Relaxed structures from a DFT study of these cases:
- P on Si's site with added H near the interface of HfO2 on Si(001)
- P on Si's site near the interface of HfO2 on Si(001)

They can include metastable forms and reference structures, such as a clean host or a free molecule. Learned potentials proposed many of the starting structures, and made any amorphous part.

A periodic cell (H5Hf39O90PSi103, charge +2), relaxed in r2SCAN:
238
Lattice="10.8885 0 0 0 10.8885 0 -0.3885 -0.5417 31.6355" pbc="T T T"
O 1.336 9.341 0.165
O 1.199 4.139 0.282
Si 7.647 8.376 0.373
Si 0.166 10.47 0.397
Si 5.371 10.709 0.421
Si 2.414 3.064 0.527
Si 10.875 5.18 0.646
Si 7.458 3.169 0.723
Si 5.837 4.961 0.716
Si 2.402 8.208 0.671
Si 1.245 1.304 1.666
Si 9.335 9.463 1.687
Si 6.547 1.331 1.835
Si 9.311 4.012 1.915
Si 3.986 4.089 1.921
Si 6.705 6.785 1.884
Si 3.939 9.489 1.862
Si 1.153 6.737 1.958
Si 8.023 -0.03 3.094
Si 10.736 2.59 3.129
Si 2.562 0.003 3.156
Si 5.29 8.113 3.21
Si 10.639 8.139 3.188
Si 5.229 2.645 3.274
Si 2.596 5.429 3.256
Si 8.06 5.459 3.279
Si 9.366 1.288 4.521
Si 1.2 4.002 4.512
Si 1.172 9.508 4.5
Si 6.676 9.504 4.505
Si 3.883 1.296 4.613
Si 6.643 4.051 4.56
Si 3.923 6.791 4.605
Si 9.396 6.786 4.637
Si 5.301 -0.062 5.901
Si 10.71 -0.052 5.898
Si 2.536 2.685 5.931
Si 8.021 2.674 5.888
Si 5.276 5.399 5.93
Si 10.772 5.385 5.911
Si 2.527 8.152 5.901
Si 7.996 8.155 5.917
Si 1.175 1.307 7.262
Si 6.649 1.317 7.258
Si 3.908 4.043 7.29
Si 9.387 4.034 7.25
Si 1.214 6.759 7.29
Si 6.651 6.777 7.26
Si 3.922 9.477 7.255
Si 9.369 9.481 7.281
Si 2.555 -0.044 8.592
Si 8 -0.045 8.628
Si 5.284 2.673 8.624
Si 10.748 2.697 8.628
Si 8.031 5.419 8.583
Si 5.254 8.091 8.618
Si 10.719 8.115 8.642
Si 2.568 5.404 8.669
Si 6.658 4.08 9.93
Si 3.889 1.315 9.964
Si 9.4 1.301 9.963
Si 1.209 4.034 10.036
Si 3.939 6.745 10.037
Si 9.371 6.733 10.001
Si 6.641 9.441 9.963
Si 1.228 9.479 9.967
Si 5.181 -0.116 11.289
Si -0.115 -0.034 11.324
Si 8.088 2.798 11.259
Si 7.964 8.066 11.344
Si 2.56 2.636 11.398
Si 5.343 5.384 11.379
Si 10.735 5.4 11.394
Si 2.565 8.131 11.353
Si 6.881 1.117 12.227
Si 9.413 9.425 12.568
Si 3.911 4.065 12.72
Si 1.253 6.75 12.723
Si 1.178 1.318 12.784
Si 9.378 4.061 12.795
Si 6.623 6.744 12.802
Si 3.877 9.462 12.787
H 6.027 2.095 13.556
Si 8.05 -0.029 13.799
Si 10.715 8.114 13.978
Si 2.635 5.424 14.122
Si 5.21 8.084 14.146
Si 2.533 -0.026 14.164
Si -0.13 2.727 14.165
Si 7.984 5.383 14.184
P 5.083 2.897 14.354
Si 6.644 9.621 15.142
Si 9.22 1.337 15.282
Si 9.426 6.785 15.44
Si 1.105 9.445 15.45
Si 1.257 4.127 15.517
Si 3.883 1.344 15.601
Si 6.571 4.11 15.672
Si 3.891 6.763 15.652
Si 8.062 8.374 16.456
Si 10.294 -0.264 16.574
Si 5.528 0.021 16.745
Si 0.296 5.894 16.748
Si 1.951 7.645 16.688
Si 7.661 2.309 16.773
Si 2.827 3.025 16.913
Si 5.073 5.273 17.148
O 9.153 9.5 17.187
O 6.61 1.143 17.304
O 6.905 7.685 17.317
O 3.969 4.068 17.532
H 8.374 2.894 17.933
O 4.931 9.945 17.916
O 10.552 0.452 18.02
H 2.169 8.05 18.092
O -0.025 5.411 18.244
O 2.291 2.314 18.256
O 5.684 5.791 18.557
Hf 5.954 8.019 19.091
Hf 9.213 10.247 19.33
O 7.716 8.983 19.392
Hf 0.974 1.415 19.5
O 1.645 10.308 19.531
O 3.887 7.909 19.578
Hf 3.647 10.023 19.715
O 10.547 2.852 19.785
O 8.554 6.151 19.837
O 8.066 0.919 19.875
O 4.327 1.077 19.928
O 5.976 3.037 20.024
Hf 10.092 4.869 20.006
Hf 3.953 3.179 20.285
O 10.109 8.751 20.3
O 2.482 4.563 20.5
Hf 6.827 4.96 20.491
O 5.489 9.725 20.583
O 8.498 3.788 20.702
O 10.467 0.388 20.792
Hf 6.236 0.888 20.785
O 6.513 7.138 20.772
O 2.085 1.985 21.079
O 4.813 5.067 21.09
Hf 3.321 6.626 21.158
Hf 8.389 7.867 21.189
Hf 9.19 2.012 21.413
Hf 0.844 9.584 21.489
O 0.348 5.294 21.555
O 1.514 7.657 21.586
O 2.935 10.081 21.63
O 7.627 9.906 21.869
O 7.283 1.941 22.195
O 4.065 2.87 22.282
Hf 1.647 3.828 22.312
O 4.407 7.692 22.331
O 9.134 6.356 22.409
O 6.901 4.942 22.524
O 5.226 0.442 22.639
O -0.233 2.84 22.565
Hf 3.181 0.859 22.778
O 10.175 8.748 22.843
Hf 5.699 9.118 22.77
O 3.028 5.451 22.946
Hf 0.155 6.781 23.016
O 1.07 -0.226 23.261
Hf 5.013 4.546 23.264
O 7.425 7.983 23.252
O 9.219 0.789 23.392
O 2.03 2.273 23.692
Hf 8.617 9.776 23.729
Hf 7.842 6.027 24.034
Hf 0.2 1.494 24.106
Hf 6.776 1.504 24.118
O 0.858 5.054 24.069
O 5.987 3.267 24.445
O 1.627 7.746 24.352
O 6.686 10.369 24.428
O 3.291 -0.249 24.508
O 5.731 6.019 24.521
O 9.928 6.673 24.842
O 4.974 8.61 24.756
Hf 2.612 6.013 24.968
O 3.666 4.263 25.101
O 8.548 4.436 25.22
Hf 1.65 9.585 25.292
O 5.12 1.341 25.589
O 0.251 2.876 25.552
O 8.879 9.634 25.71
O 0.718 0.41 25.803
O 8.002 1.531 25.765
Hf 10.515 4.816 25.781
O 7.651 7.063 25.851
Hf 4.777 10.285 25.913
Hf 5.675 7.274 26.111
Hf 4.392 3.01 26.413
O 3.659 6.855 26.497
O 1.408 5.677 26.558
Hf 9.407 7.785 26.587
O 0.353 8.714 26.754
O 3.053 9.498 26.802
Hf 7.799 3.309 26.856
O 5.941 4.214 26.905
O 6.232 9.216 27.053
Hf 8.017 -0.115 27.318
O 2.514 2.713 27.345
Hf 0.485 1.842 27.375
O 9.777 3.397 27.367
O 9.892 6.005 27.518
O 4.493 0.34 27.946
O 9.823 0.513 27.877
O 7.09 1.716 28.011
Hf 2.332 6.687 28.133
O 6.123 6.751 28.117
O 8.892 8.915 28.223
O 1.436 0.236 28.561
O 3.679 5.311 28.688
Hf -0.065 9.736 28.696
O 4.736 2.97 28.764
O 7.827 4.337 28.752
Hf 3.127 9.946 28.826
Hf 5.861 4.909 28.886
Hf 10.093 4.64 29.028
O 1.649 8.481 29.021
O 0.538 2.993 29.102
O 6.94 -0.422 29.196
Hf 2.516 3.639 29.156
O 1.201 5.386 29.194
Hf 6.378 8.497 29.178
Hf 5.636 1.183 29.278
O 4.396 8.467 29.257
O 7.496 7.353 30.486
O 10.207 10.242 30.526
O 4.434 -0.019 30.658
O 2.792 2.432 30.736
O 5.354 4.863 30.805
H 7.288 2.286 30.884
O 9.769 5.121 30.927
H 2.665 6.986 31.153
O 6.105 9.022 31.586

A periodic cell (H5Hf39O90PSi103), relaxed in r2SCAN:
238
Lattice="10.8885 0 0 0 10.8885 0 -0.3885 -0.5417 31.6355" pbc="T T T"
O 1.336 9.346 0.157
O 1.196 4.144 0.273
Si 7.642 8.38 0.378
Si 0.165 10.475 0.396
Si 5.366 10.711 0.426
Si 2.41 3.069 0.537
Si 10.872 5.185 0.648
Si 7.453 3.175 0.729
Si 5.834 4.97 0.717
Si 2.399 8.216 0.682
Si 1.24 1.309 1.673
Si 9.331 9.473 1.69
Si 6.543 1.335 1.839
Si 9.308 4.021 1.922
Si 3.981 4.102 1.921
Si 6.7 6.791 1.89
Si 3.934 9.498 1.874
Si 1.146 6.743 1.963
Si 8.019 -0.024 3.107
Si 10.731 2.598 3.142
Si 2.556 0.011 3.171
Si 5.287 8.12 3.224
Si 10.633 8.148 3.196
Si 5.225 2.657 3.277
Si 2.592 5.438 3.267
Si 8.055 5.467 3.29
Si 9.36 1.298 4.539
Si 1.196 4.011 4.527
Si 1.161 9.518 4.516
Si 6.671 9.512 4.524
Si 3.881 1.314 4.619
Si 6.634 4.06 4.572
Si 3.916 6.8 4.62
Si 9.387 6.8 4.649
Si 5.296 -0.042 5.913
Si 10.703 -0.043 5.922
Si 2.533 2.691 5.948
Si 8.011 2.684 5.905
Si 10.761 5.395 5.924
Si 2.522 8.164 5.918
Si 7.992 8.163 5.941
Si 5.274 5.412 5.95
Si 1.171 1.325 7.283
Si 6.646 1.326 7.287
Si 9.375 4.047 7.268
Si 3.905 4.051 7.311
Si 1.204 6.769 7.305
Si 6.638 6.792 7.288
Si 3.913 9.503 7.266
Si 9.355 9.497 7.315
Si 2.548 -0.033 8.62
Si 10.728 2.698 8.642
Si 8.016 5.422 8.614
Si 5.259 8.143 8.632
Si 7.996 -0.028 8.674
Si 5.279 2.683 8.656
Si 2.562 5.419 8.684
Si 10.713 8.123 8.664
Si 3.886 1.315 10.003
Si 9.381 1.346 10.005
Si 1.19 4.043 10.038
Si 6.657 4.079 9.977
Si 9.355 6.749 10.026
Si 3.932 6.796 10.024
Si 1.21 9.495 9.997
Si 6.606 9.488 10.019
Si -0.13 -0.012 11.347
Si 8.039 2.749 11.33
Si 5.2 -0.064 11.378
Si 2.533 2.648 11.401
Si 5.306 5.425 11.357
Si 10.723 5.4 11.408
Si 2.56 8.146 11.375
Si 7.944 8.083 11.364
Si 6.624 1.37 12.565
Si 9.353 9.486 12.593
Si 3.904 4.077 12.675
Si 1.243 6.754 12.733
Si 1.196 1.303 12.817
Si 9.37 4.053 12.803
Si 6.623 6.729 12.816
Si 3.864 9.482 12.811
H 6.42 3.862 12.998
Si 7.981 0.022 13.834
P 5.559 2.978 13.857
Si 10.701 8.148 13.965
Si 2.636 5.394 14.127
Si 5.218 8.082 14.145
Si 2.578 0 14.231
Si -0.124 2.721 14.175
Si 8.024 5.388 14.222
Si 6.666 9.586 15.177
Si 9.238 1.314 15.306
Si 9.482 6.774 15.428
Si 1.135 9.429 15.428
Si 4.045 1.373 15.501
Si 1.306 4.068 15.545
Si 6.625 4.044 15.642
Si 3.923 6.724 15.642
Si 8.114 8.342 16.444
Si 10.334 10.597 16.561
Si 5.517 -0.005 16.749
Si 0.347 5.864 16.729
Si 1.985 7.623 16.662
Si 7.668 2.261 16.796
Si 2.93 2.922 16.886
Si 5.116 5.202 17.116
O 9.184 9.485 17.204
O 6.984 7.64 17.338
O 6.64 1.079 17.353
O 4.014 4.02 17.577
O 10.586 0.434 18.02
H 8.362 2.859 17.964
O 4.994 9.884 17.969
H 2.178 8.047 18.066
O -0.01 5.425 18.241
O 2.375 2.312 18.305
O 5.729 5.752 18.53
Hf 5.969 8.009 19.035
Hf 9.225 10.236 19.308
O 7.711 8.991 19.406
Hf 0.993 1.4 19.461
O 1.664 10.294 19.541
O 3.902 7.887 19.579
Hf 3.668 10 19.701
O 10.571 2.843 19.782
O 8.572 6.152 19.845
O 8.083 0.905 19.88
O 4.325 1.059 19.943
O 5.967 3.015 20.024
Hf 10.111 4.862 19.977
Hf 3.932 3.167 20.194
O 10.109 8.746 20.302
Hf 6.823 4.957 20.441
O 2.474 4.557 20.484
O 5.482 9.724 20.622
O 8.498 3.778 20.656
O 6.512 7.13 20.742
O 10.481 0.38 20.784
Hf 6.244 0.894 20.772
O 4.809 5.062 21.048
O 2.078 1.967 21.073
Hf 3.332 6.618 21.136
Hf 8.379 7.852 21.169
Hf 9.205 2.012 21.382
O 0.346 5.281 21.549
Hf 0.854 9.583 21.478
O 1.516 7.649 21.578
O 2.945 10.071 21.636
O 7.618 9.907 21.884
O 7.304 1.945 22.18
O 4.04 2.885 22.235
Hf 1.663 3.811 22.286
O 4.416 7.669 22.329
O 9.136 6.354 22.414
O 6.897 4.949 22.49
O 5.242 0.474 22.645
O -0.226 2.829 22.559
Hf 3.198 0.873 22.739
O 10.18 8.742 22.85
Hf 5.694 9.116 22.751
O 3.033 5.438 22.933
Hf 0.159 6.772 23.001
Hf 5.014 4.532 23.218
O 7.413 7.97 23.241
O 1.068 -0.244 23.266
O 9.217 0.778 23.398
O 2.039 2.261 23.685
Hf 8.618 9.763 23.715
Hf 7.834 6.015 24.015
Hf 0.207 1.485 24.09
Hf 6.785 1.494 24.092
O 0.864 5.047 24.063
O 1.637 7.736 24.346
O 5.988 3.254 24.398
O 6.672 10.361 24.434
O 3.303 -0.246 24.491
O 5.726 5.998 24.512
O 9.934 6.663 24.839
O 4.967 8.595 24.753
Hf 2.618 5.998 24.95
O 3.665 4.245 25.091
O 8.546 4.426 25.212
Hf 1.66 9.585 25.264
O 0.25 2.867 25.542
O 5.13 1.344 25.592
O 8.867 9.624 25.705
O 0.729 0.407 25.798
O 7.997 1.521 25.765
Hf 10.517 4.811 25.768
O 7.652 7.052 25.839
Hf 4.788 10.281 25.892
Hf 5.675 7.261 26.096
Hf 4.383 3 26.408
O 1.412 5.665 26.548
O 3.662 6.837 26.491
Hf 9.411 7.779 26.57
O 0.352 8.714 26.733
Hf 7.8 3.295 26.846
O 3.058 9.494 26.786
O 5.941 4.194 26.895
O 6.233 9.206 27.049
Hf 8.013 -0.127 27.31
O 2.51 2.701 27.345
Hf 0.482 1.833 27.363
O 9.776 3.389 27.359
O 9.894 5.999 27.511
O 4.499 0.332 27.939
O 9.823 0.502 27.866
O 7.1 1.707 28.018
Hf 2.335 6.674 28.119
O 6.121 6.739 28.111
O 8.899 8.904 28.216
O 1.438 0.227 28.553
O 7.829 4.331 28.742
O 3.678 5.296 28.682
Hf -0.065 9.726 28.688
O 4.736 2.958 28.767
Hf 3.128 9.936 28.805
Hf 5.86 4.896 28.88
Hf 10.091 4.632 29.021
O 1.647 8.468 29.001
O 0.533 2.982 29.095
O 6.941 -0.437 29.191
Hf 2.509 3.627 29.158
O 1.202 5.375 29.185
O 4.389 8.454 29.247
Hf 6.372 8.485 29.175
Hf 5.639 1.172 29.278
O 7.494 7.358 30.488
O 10.213 10.24 30.517
O 4.435 -0.024 30.651
O 2.783 2.429 30.739
O 5.367 4.866 30.798
H 7.277 2.295 30.885
O 9.773 5.119 30.917
H 2.663 6.995 31.163
O 6.095 9.02 31.581

A periodic cell (H5Hf39O90PSi103, charge +1, net moment 1 μB), relaxed in r2SCAN:
238
Lattice="10.8885 0 0 0 10.8885 0 -0.3885 -0.5417 31.6355" pbc="T T T"
O 1.307 9.33 0.157
O 1.178 4.134 0.278
Si 7.627 8.371 0.378
Si 0.147 10.47 0.395
Si 5.348 10.701 0.419
Si 2.397 3.064 0.533
Si 10.857 5.179 0.647
Si 7.431 3.165 0.726
Si 5.814 4.959 0.712
Si 2.376 8.204 0.677
Si 1.223 1.302 1.666
Si 9.312 9.468 1.687
Si 6.52 1.327 1.836
Si 9.286 4.014 1.914
Si 3.962 4.094 1.923
Si 6.677 6.78 1.881
Si 3.912 9.489 1.865
Si 1.127 6.735 1.966
Si 7.997 -0.031 3.1
Si 10.709 2.588 3.129
Si 2.533 0.002 3.162
Si 5.262 8.106 3.21
Si 10.612 8.142 3.194
Si 5.202 2.646 3.279
Si 2.571 5.429 3.265
Si 8.029 5.458 3.281
Si 9.339 1.293 4.531
Si 1.17 4.001 4.514
Si 1.14 9.514 4.513
Si 6.647 9.495 4.505
Si 3.853 1.299 4.616
Si 6.612 4.052 4.568
Si 3.894 6.794 4.614
Si 9.357 6.793 4.638
Si 5.268 -0.073 5.891
Si 10.68 -0.046 5.917
Si 2.499 2.679 5.938
Si 7.989 2.675 5.898
Si 5.251 5.407 5.944
Si 10.727 5.383 5.902
Si 2.499 8.156 5.911
Si 7.968 8.161 5.932
Si 1.137 1.322 7.288
Si 6.62 1.292 7.251
Si 3.876 4.04 7.29
Si 9.352 4.042 7.261
Si 1.16 6.762 7.275
Si 6.615 6.793 7.28
Si 3.892 9.486 7.268
Si 9.331 9.495 7.309
Si 2.527 -0.039 8.609
Si 5.245 2.637 8.604
Si 2.506 5.402 8.642
Si 8 5.433 8.598
Si 5.246 8.131 8.648
Si 7.968 -0.033 8.668
Si 10.689 2.696 8.656
Si 10.688 8.119 8.653
Si 6.648 4.017 9.884
Si 3.862 1.308 9.994
Si 9.329 1.347 10.022
Si 1.163 4.046 10.039
Si 3.855 6.777 9.98
Si 9.337 6.751 10.026
Si 1.19 9.494 9.983
Si 6.586 9.498 10.034
Si 5.102 5.19 11.146
Si -0.138 0.004 11.334
Si 7.991 2.777 11.346
Si 5.193 -0.029 11.386
Si 2.51 2.641 11.393
Si 10.714 5.417 11.408
Si 2.54 8.146 11.364
Si 7.992 8.15 11.36
H 6.044 6.037 12.096
Si 6.571 1.435 12.623
Si 9.376 9.527 12.611
Si 3.883 3.991 12.737
Si 1.241 6.767 12.734
Si 1.163 1.326 12.8
Si 9.352 4.072 12.791
Si 3.862 9.48 12.784
Si 6.902 7.042 13.12
Si 7.984 0.078 13.83
Si 10.698 8.15 13.981
P 5.276 2.702 14.108
Si 2.654 5.429 14.113
Si 2.533 -0.019 14.168
Si -0.141 2.745 14.17
Si 5.191 8.156 14.214
Si 8.054 5.378 14.266
Si 6.685 9.647 15.189
Si 9.236 1.345 15.326
Si 3.965 1.345 15.525
Si 1.295 4.12 15.514
Si 9.495 6.781 15.483
Si 1.129 9.439 15.453
Si 6.568 4.026 15.586
Si 3.916 6.745 15.662
Si 8.102 8.361 16.453
Si 10.326 -0.272 16.574
Si 2 7.651 16.694
Si 5.555 0.04 16.761
Si 7.67 2.32 16.796
Si 0.375 5.891 16.764
Si 2.881 2.985 16.86
Si 5.106 5.214 17.109
O 9.182 9.497 17.203
O 6.944 7.671 17.318
O 6.612 1.17 17.363
O 3.997 4.027 17.545
O 4.957 9.949 17.934
O 10.583 0.438 18.03
H 8.335 2.965 17.955
H 2.213 8.094 18.088
O 2.317 2.25 18.191
O 0.038 5.418 18.265
O 5.741 5.737 18.515
Hf 5.98 8.009 19.062
Hf 9.24 10.237 19.324
O 7.732 8.981 19.396
Hf 1.007 1.405 19.47
O 1.674 10.296 19.541
O 3.92 7.894 19.574
Hf 3.678 10.013 19.707
O 10.585 2.845 19.782
O 8.591 6.145 19.837
O 8.098 0.911 19.873
O 4.346 1.071 19.937
O 6.002 3.017 20.033
Hf 10.131 4.862 19.997
Hf 3.978 3.175 20.26
O 10.128 8.742 20.308
O 2.505 4.557 20.488
Hf 6.854 4.949 20.46
O 5.508 9.72 20.595
O 8.525 3.779 20.684
O 6.534 7.118 20.741
O 10.498 0.381 20.787
Hf 6.266 0.886 20.776
O 2.112 1.983 21.063
O 4.838 5.059 21.066
Hf 3.348 6.62 21.147
Hf 8.402 7.852 21.176
Hf 9.223 2.007 21.398
Hf 0.872 9.583 21.484
O 0.376 5.288 21.556
O 1.541 7.652 21.582
O 2.965 10.073 21.633
O 7.644 9.906 21.873
O 7.319 1.935 22.187
O 4.078 2.877 22.268
Hf 1.679 3.819 22.299
O 4.441 7.676 22.325
O 9.161 6.355 22.409
O 6.924 4.948 22.503
O 5.254 0.455 22.639
O -0.206 2.834 22.56
Hf 3.209 0.861 22.76
Hf 5.716 9.12 22.762
O 3.055 5.442 22.939
O 10.204 8.747 22.855
Hf 0.182 6.777 23.011
Hf 5.042 4.541 23.244
O 7.438 7.973 23.237
O 1.095 -0.23 23.258
O 9.243 0.779 23.394
O 2.055 2.267 23.685
Hf 8.639 9.767 23.72
Hf 7.863 6.02 24.023
Hf 0.225 1.489 24.097
Hf 6.799 1.496 24.104
O 0.883 5.049 24.068
O 1.655 7.739 24.349
O 6.018 3.261 24.418
O 6.698 10.361 24.428
O 3.316 -0.249 24.498
O 5.752 6.007 24.517
O 9.951 6.666 24.839
O 4.988 8.602 24.752
Hf 2.636 6.002 24.961
O 3.688 4.251 25.098
O 8.566 4.431 25.217
Hf 1.671 9.582 25.28
O 0.27 2.871 25.547
O 5.14 1.342 25.587
O 8.888 9.628 25.706
O 0.74 0.408 25.799
O 8.015 1.521 25.765
Hf 10.535 4.813 25.776
O 7.672 7.061 25.84
Hf 4.796 10.282 25.903
Hf 5.695 7.268 26.102
Hf 4.399 2.999 26.417
O 3.68 6.847 26.492
O 1.43 5.673 26.556
Hf 9.428 7.781 26.578
O 0.369 8.715 26.739
Hf 7.815 3.297 26.849
O 3.068 9.497 26.792
O 5.955 4.195 26.902
O 6.245 9.207 27.051
Hf 8.03 -0.128 27.315
O 2.525 2.703 27.347
Hf 0.496 1.836 27.369
O 9.791 3.392 27.361
O 9.909 6.001 27.514
O 4.511 0.332 27.941
O 9.837 0.506 27.869
O 7.108 1.704 28.015
Hf 2.358 6.684 28.13
O 6.141 6.739 28.11
O 8.913 8.908 28.218
O 1.449 0.231 28.558
O 7.842 4.328 28.746
O 3.695 5.297 28.676
Hf -0.054 9.731 28.697
O 4.749 2.956 28.768
Hf 3.138 9.944 28.819
Hf 5.876 4.897 28.883
Hf 10.109 4.636 29.024
O 1.656 8.478 29.013
O 0.549 2.988 29.096
O 6.949 -0.44 29.196
Hf 2.525 3.632 29.159
O 1.22 5.381 29.19
O 4.386 8.438 29.233
Hf 6.37 8.484 29.178
Hf 5.654 1.172 29.28
O 7.484 7.349 30.49
O 10.205 10.248 30.517
O 4.423 -0.039 30.64
O 2.783 2.433 30.743
O 5.352 4.858 30.795
H 7.258 2.282 30.883
O 9.77 5.124 30.916
H 2.642 6.981 31.162
O 6.08 9.012 31.579

A periodic cell (H5Hf39O90PSi103, charge +1, net moment 1 μB), relaxed in r2SCAN:
238
Lattice="10.8885 0 0 0 10.8885 0 -0.3885 -0.5417 31.6355" pbc="T T T"
O 1.344 9.333 0.158
O 1.21 4.13 0.27
Si 7.651 8.362 0.368
Si 0.174 10.462 0.399
Si 5.374 10.695 0.421
Si 2.424 3.054 0.526
Si -0.002 5.169 0.648
Si 7.467 3.16 0.718
Si 5.844 4.951 0.716
Si 2.409 8.2 0.671
Si 1.256 1.294 1.667
Si 9.341 9.451 1.682
Si 6.561 1.316 1.824
Si 9.322 4.001 1.915
Si 3.994 4.078 1.919
Si 6.715 6.772 1.884
Si 3.947 9.477 1.866
Si 1.163 6.726 1.956
Si 8.033 -0.043 3.094
Si 10.746 2.579 3.132
Si 2.571 -0.008 3.16
Si 5.3 8.101 3.214
Si 10.647 8.127 3.186
Si 5.244 2.628 3.266
Si 2.607 5.419 3.257
Si 8.072 5.447 3.281
Si 9.376 1.276 4.524
Si 1.211 3.993 4.515
Si 1.178 9.497 4.502
Si 6.686 9.492 4.51
Si 3.902 1.286 4.609
Si 6.652 4.033 4.555
Si 3.932 6.78 4.608
Si 9.406 6.778 4.639
Si 5.312 -0.072 5.905
Si 10.721 -0.064 5.903
Si 2.555 2.672 5.926
Si 8.031 2.662 5.891
Si 5.288 5.382 5.926
Si 10.78 5.375 5.915
Si 2.537 8.143 5.905
Si 8.008 8.143 5.923
Si 1.199 1.302 7.254
Si 6.661 1.306 7.268
Si 3.919 4.032 7.296
Si 9.398 4.021 7.255
Si 1.222 6.75 7.295
Si 6.657 6.755 7.255
Si 3.933 9.467 7.262
Si 9.374 9.476 7.292
Si 8.011 -0.052 8.646
Si 2.569 -0.049 8.598
Si 5.294 2.663 8.636
Si 10.77 2.677 8.617
Si 8.035 5.403 8.591
Si 5.272 8.072 8.612
Si 10.728 8.106 8.647
Si 2.576 5.395 8.676
Si 3.903 1.302 9.982
Si 9.419 1.319 9.957
Si 1.211 4.025 10.038
Si 6.672 4.062 9.951
Si 3.948 6.742 10.041
Si 9.371 6.727 10.004
Si 6.627 9.428 9.961
Si 1.233 9.479 9.97
Si 5.216 -0.127 11.292
Si -0.113 -0.035 11.323
Si 8.103 2.757 11.258
Si 7.965 8.063 11.341
Si 2.568 2.636 11.405
Si 5.34 5.371 11.387
Si 10.734 5.392 11.398
Si 2.572 8.132 11.359
Si 6.813 1.184 12.331
Si 9.403 9.433 12.572
Si 3.896 4.074 12.743
Si 1.242 6.761 12.721
Si 1.179 1.317 12.787
Si 9.368 4.05 12.791
Si 6.623 6.741 12.802
Si 3.886 9.474 12.784
H 5.98 2.054 13.462
Si 8.05 -0.029 13.788
Si 10.707 8.119 13.97
Si 2.62 5.437 14.126
Si 5.212 8.086 14.148
Si 2.536 -0.022 14.173
Si -0.131 2.727 14.17
Si 7.979 5.375 14.186
P 5.004 2.956 14.41
Si 6.655 9.621 15.141
Si 9.216 1.329 15.279
Si 9.427 6.782 15.434
Si 1.104 9.443 15.445
Si 1.268 4.123 15.527
Si 3.872 1.349 15.624
Si 6.552 4.106 15.667
Si 3.894 6.756 15.655
Si 8.067 8.372 16.452
Si 10.295 -0.264 16.57
Si 5.529 0.018 16.74
Si 0.297 5.892 16.744
Si 1.953 7.643 16.684
Si 7.653 2.308 16.758
Si 2.845 3.03 16.938
Si 5.087 5.269 17.159
O 9.155 9.5 17.197
O 6.609 1.14 17.31
O 6.923 7.68 17.331
O 3.988 4.067 17.591
H 8.361 2.897 17.922
O 4.945 9.94 17.929
O 10.556 0.453 18.023
H 2.156 8.056 18.088
O -0.032 5.422 18.247
O 2.307 2.366 18.317
O 5.692 5.803 18.572
Hf 5.954 8.027 19.079
Hf 9.207 10.252 19.325
O 7.709 8.993 19.401
Hf 0.965 1.419 19.494
O 1.645 10.316 19.535
O 3.885 7.916 19.582
Hf 3.647 10.026 19.711
O 10.538 2.856 19.791
O 8.549 6.162 19.845
O 8.058 0.922 19.881
O 4.309 1.085 19.93
O 5.958 3.039 20.031
Hf 10.086 4.876 20
Hf 3.925 3.19 20.242
O 10.104 8.759 20.302
O 2.466 4.577 20.501
Hf 6.815 4.973 20.48
O 5.482 9.744 20.595
O 8.484 3.794 20.689
O 10.46 0.393 20.795
Hf 6.223 0.917 20.779
O 6.505 7.154 20.777
O 2.065 1.987 21.085
O 4.8 5.078 21.078
Hf 3.317 6.636 21.153
Hf 8.381 7.873 21.191
Hf 9.185 2.022 21.406
Hf 0.84 9.592 21.487
O 0.335 5.296 21.559
O 1.505 7.662 21.585
O 2.93 10.088 21.632
O 7.625 9.903 21.878
O 7.282 1.954 22.195
O 4.038 2.89 22.26
Hf 1.645 3.831 22.308
O 4.399 7.699 22.334
O 9.126 6.362 22.416
O 6.888 4.951 22.517
O 5.223 0.466 22.641
O -0.24 2.845 22.568
Hf 3.179 0.875 22.765
O 10.17 8.751 22.847
Hf 5.695 9.127 22.761
O 3.021 5.46 22.945
Hf 0.149 6.784 23.015
Hf 5 4.549 23.248
O 1.061 -0.225 23.265
O 7.416 7.984 23.26
O 9.208 0.793 23.399
O 2.025 2.277 23.695
Hf 8.612 9.777 23.73
Hf 7.832 6.027 24.033
Hf 0.194 1.498 24.103
Hf 6.775 1.506 24.115
O 0.854 5.059 24.072
O 5.961 3.262 24.428
O 1.624 7.751 24.352
O 6.676 10.373 24.424
O 3.29 -0.237 24.505
O 5.723 6.016 24.522
O 9.924 6.675 24.845
O 4.968 8.613 24.756
Hf 2.608 6.019 24.966
O 3.657 4.268 25.099
O 8.542 4.436 25.223
Hf 1.648 9.593 25.284
O 5.127 1.343 25.603
O 0.246 2.879 25.552
O 8.864 9.635 25.713
O 0.714 0.416 25.803
O 7.995 1.533 25.771
Hf 10.512 4.821 25.781
O 7.648 7.061 25.853
Hf 4.772 10.287 25.911
Hf 5.672 7.277 26.108
Hf 4.391 3.016 26.407
O 3.658 6.857 26.498
O 1.406 5.683 26.56
Hf 9.403 7.787 26.586
O 0.345 8.723 26.745
O 3.047 9.505 26.798
Hf 7.802 3.306 26.864
O 5.945 4.21 26.902
O 6.227 9.216 27.055
Hf 8.011 -0.117 27.324
O 2.513 2.712 27.343
Hf 0.484 1.844 27.373
O 9.779 3.401 27.37
O 9.89 6.009 27.521
O 9.82 0.515 27.877
O 4.493 0.335 27.952
O 7.094 1.715 28.024
Hf 2.34 6.688 28.135
O 6.12 6.749 28.115
O 8.892 8.917 28.225
O 1.436 0.237 28.558
O 3.682 5.305 28.685
Hf -0.067 9.738 28.694
O 4.737 2.967 28.761
O 7.828 4.338 28.754
Hf 3.124 9.945 28.827
Hf 5.862 4.907 28.886
Hf 10.099 4.642 29.03
O 1.642 8.48 29.013
O 0.54 2.992 29.101
O 6.935 -0.429 29.198
Hf 2.517 3.633 29.157
O 1.206 5.385 29.194
O 4.381 8.45 29.243
Hf 6.367 8.491 29.183
Hf 5.634 1.181 29.285
O 7.495 7.342 30.477
O 10.215 10.238 30.526
O 4.431 -0.036 30.654
O 2.797 2.42 30.73
O 5.358 4.856 30.803
H 7.294 2.285 30.875
O 9.777 5.115 30.929
H 2.671 6.983 31.149
O 6.101 9.003 31.57
